Computed values

Calculations on the (100) surface of orthorhombic As2 Te2 Ti1 Zr1 in Imm2 (7.2 Å thick) with PBEsol yield a mean nearest-neighbour (NN) spacing of 2.659 Å, a film thickness (nucleus to nucleus) of 6.310 Å and a minimum atomic pair distance r$_{min}$ of 2.565 Å.
With HSE06, we obtain for the (100) surface of GaAl4PAs4 in Imm2 (4.0 Å film) a mean nearest-neighbour (NN) spacing of 2.355 Å, a film thickness (nucleus to nucleus) of 2.577 Å and a minimum atomic pair distance r$_{min}$ of 2.286 Å.
Calculations on the (11$\bar{2}$0) surface of rhombohedral Cr4 V3 in R3m (10.1 Å thick) with r2SCAN yield a mean nearest-neighbour (NN) spacing of 2.416 Å, a film thickness (nucleus to nucleus) of 8.185 Å and a minimum atomic pair distance r$_{min}$ of 2.354 Å.
Calculations on the (100) surface of orthorhombic Al4 As1 Ga1 Sb4 in Imm2 (8.6 Å thick) with HSE06 yield a mean nearest-neighbour (NN) spacing of 2.571 Å, a film thickness (nucleus to nucleus) of 7.104 Å and a minimum atomic pair distance r$_{min}$ of 2.427 Å.
With HSE06, we obtain for the (100) surface of orthorhombic Ba1 Mg1 S2 in Pnma (10.7 Å thick) a mean nearest-neighbour (NN) spacing of 2.559 Å, a film thickness (nucleus to nucleus) of 12.14 Å and a minimum atomic pair distance r$_{min}$ of 2.319 Å.
With r2SCAN, we obtain for the (10$\bar{1}$0) surface of rhombohedral Rh4 Sc2 Sn1 Zn1 in R$\bar{3}$m (5.1 Å thick) a mean nearest-neighbour (NN) spacing of 2.552 Å, a film thickness (nucleus to nucleus) of 3.880 Å and a minimum atomic pair distance r$_{min}$ of 2.476 Å.
Calculations on the (0001) surface of dicesium cerium hexachloride in P-3m1 (film 12.0 angstroms in thickness) with HSE06 yield a mean nearest-neighbour (NN) spacing of 2.853 Å, a film thickness (nucleus to nucleus) of 9.157 Å and a minimum atomic pair distance r$_{min}$ of 2.595 Å.
Calculations on the (11-20) surface of MgSc4PdCu2 in R-3m (7.0 Å film) with r2SCAN yield a mean nearest-neighbour (NN) spacing of 2.740 Å, a film thickness (nucleus to nucleus) of 5.570 Å and a minimum atomic pair distance r$_{min}$ of 2.609 Å.
Calculations on the (100) surface of tetragonal Ge1 V1 Y1 in P4/nmm (7.7 Å thick) with r2SCAN (remark: doubtful) yield a mean nearest-neighbour (NN) spacing of 2.657 Å, a film thickness (nucleus to nucleus) of 5.935 Å and a minimum atomic pair distance r$_{min}$ of 2.510 Å.
With r2SCAN, we obtain for the (110) surface of CoNi5Cu4 in P4/mmm (7.0 Å film) a mean nearest-neighbour (NN) spacing of 2.423 Å, a film thickness (nucleus to nucleus) of 5.278 Å and a minimum atomic pair distance r$_{min}$ of 2.391 Å.
Calculations on the (100) surface of tetragonal Ga3 Mg1 Pt1 in I4mm (3.8 Å thick) with r2SCAN yield a mean nearest-neighbour (NN) spacing of 2.483 Å, a film thickness (nucleus to nucleus) of 2.433 Å and a minimum atomic pair distance r$_{min}$ of 2.439 Å.
Calculations on a 2D sheet of hexagonal GeS (germanium(II) sulfide) in P6$_3$mc (2 layers thick) with rVV10 yield a mean nearest-neighbour (NN) spacing of 2.452 Å, a distance between the outermost atomic planes of 5.849 Å and a mean layer spacing of 4.494 Å.
Calculations on a 2D sheet of rhombohedral Sc$_2$Se$_3$ (scandium sesquiselenide) in R$\bar{3}$m (3 layers thick) with HSE06+D3 yield a mean nearest-neighbour (NN) spacing of 2.646 Å, a distance between the outermost atomic planes of 25.33 Å and a mean layer spacing of 9.548 Å.
Calculations on the (110) surface of tetragonal Mo1 Pt1 Rh1 in I4mm (7.7 Å thick) with r2SCAN yield a mean nearest-neighbour (NN) spacing of 2.604 Å, a film thickness (nucleus to nucleus) of 5.767 Å and a minimum atomic pair distance r$_{min}$ of 2.546 Å.
With HSE06, we obtain for the (001) surface of ZnTa2O6 in P42/mnm (9.2 Å film) a mean nearest-neighbour (NN) spacing of 1.866 Å, a film thickness (nucleus to nucleus) of 8.624 Å and a minimum atomic pair distance r$_{min}$ of 1.853 Å.
Calculations on a (100)-oriented film of Ga3 La1 Zn1 (approximately 9 Å thick, with Al on the outermost Ga sites) with PBEsol yield a mean nearest-neighbour (NN) spacing of 2.689 Å, a distance between the outermost atomic planes of 6.875 Å and a minimum distance d$_{min}$ from a substitution site to any atom in the rest of the slab of 2.568 Å.
With r2SCAN, we obtain for the (110) surface of Ta5Nb3 in P4/mmm (7.0 Å film) a mean nearest-neighbour (NN) spacing of 2.778 Å, a film thickness (nucleus to nucleus) of 4.696 Å and a minimum atomic pair distance r$_{min}$ of 2.738 Å.
With PBEsol, we obtain for the (001) surface of α-NaHg (10.3 Å thick) a mean nearest-neighbour (NN) spacing of 3.083 Å, a film thickness (nucleus to nucleus) of 8.578 Å and a minimum atomic pair distance r$_{min}$ of 2.992 Å.
With r2SCAN, we obtain for the (010) surface of monoclinic Ba1 Sn5 Te6 in C2/m (20.4 Å thick) a mean nearest-neighbour (NN) spacing of 3.073 Å, a film thickness (nucleus to nucleus) of 18.75 Å and a minimum atomic pair distance r$_{min}$ of 2.925 Å.
With PBEsol, we obtain for the (010) surface of monoclinic Au1 Fe1 Sb4 in P2$_1$/c (12.8 Å thick) a mean nearest-neighbour (NN) spacing of 2.530 Å, a film thickness (nucleus to nucleus) of 10.59 Å and a minimum atomic pair distance r$_{min}$ of 2.416 Å.
With PBEsol, we obtain for the (110) surface of NbVFe2 in P4/mmm (3.9 Å film) (remark: doubtful) a mean nearest-neighbour (NN) spacing of 2.363 Å, a film thickness (nucleus to nucleus) of 2.199 Å and a minimum atomic pair distance r$_{min}$ of 2.303 Å.
With HSE06, we obtain for the (010) surface of monoclinic Au1 Ba1 S3 Sc1 in P2$_1$/m (3.9 Å thick) a mean nearest-neighbour (NN) spacing of 2.474 Å, a film thickness (nucleus to nucleus) of 3.359 Å and a minimum atomic pair distance r$_{min}$ of 2.303 Å.
With r2SCAN, we obtain for the (010) surface of orthorhombic Cs2 Si1 Zn1 in Cmcm (11.6 Å thick) a mean nearest-neighbour (NN) spacing of 2.981 Å, a film thickness (nucleus to nucleus) of 12.80 Å and a minimum atomic pair distance r$_{min}$ of 2.316 Å.
With PBEsol, we obtain for the (110) surface of tetragonal Co3 Hf2 Zr1 in P4/mmm (6.6 Å thick) a mean nearest-neighbour (NN) spacing of 2.612 Å, a film thickness (nucleus to nucleus) of 4.568 Å and a minimum atomic pair distance r$_{min}$ of 2.511 Å.
With PBEsol, we obtain for the (110) surface of xenotime holmium(III) phosphate (9.8 Å thick) a mean nearest-neighbour (NN) spacing of 1.670 Å, a film thickness (nucleus to nucleus) of 9.110 Å and a minimum atomic pair distance r$_{min}$ of 1.537 Å.
With r2SCAN, we obtain for the (001) surface of orthorhombic Hf2 Ni2 Ti1 in Immm (4.2 Å thick) a mean nearest-neighbour (NN) spacing of 2.428 Å, a film thickness (nucleus to nucleus) of 2.991 Å and a minimum atomic pair distance r$_{min}$ of 2.350 Å.
Calculations on the (100) surface of K2PdTe2 in Immm (8.0 Å film) with r2SCAN yield a mean nearest-neighbour (NN) spacing of 2.898 Å, a film thickness (nucleus to nucleus) of 6.301 Å and a minimum atomic pair distance r$_{min}$ of 2.533 Å.
Calculations on the (110) surface of tetragonal Ru1 Ta8 in I4/mmm (13.8 Å thick) with r2SCAN yield a mean nearest-neighbour (NN) spacing of 2.771 Å, a film thickness (nucleus to nucleus) of 11.47 Å and a minimum atomic pair distance r$_{min}$ of 2.689 Å.
Calculations on the (010) surface of orthorhombic Cd2 Mg1 S1 Se2 in Immm (11.0 Å thick) with HSE06 yield a mean nearest-neighbour (NN) spacing of 2.678 Å, a film thickness (nucleus to nucleus) of 8.600 Å and a minimum atomic pair distance r$_{min}$ of 2.488 Å.
With r2SCAN, we obtain for the (001) surface of tetragonal Pd4 Te1 in P$\bar{4}$2$_1$c (5.7 Å thick) a mean nearest-neighbour (NN) spacing of 2.619 Å, a film thickness (nucleus to nucleus) of 4.148 Å and a minimum atomic pair distance r$_{min}$ of 2.592 Å.
Calculations on a (100)-oriented film of Al1 Y2 Zn2 (ca. 10 Å thick, in the ordered crystal's own setting, outermost Y sites occupied by Gd) with PBEsol yield a mean nearest-neighbour (NN) spacing of 2.722 Å, a distance between the outermost atomic planes of 9.060 Å and a minimum distance d$_{min}$ from a substitution site to any atom in the rest of the slab of 2.955 Å.
With PBEsol, we obtain for the (100) surface of Fe4Pt4Ni in I4/mmm (16.1 Å film) a mean nearest-neighbour (NN) spacing of 2.574 Å, a film thickness (nucleus to nucleus) of 14.69 Å and a minimum atomic pair distance r$_{min}$ of 2.426 Å.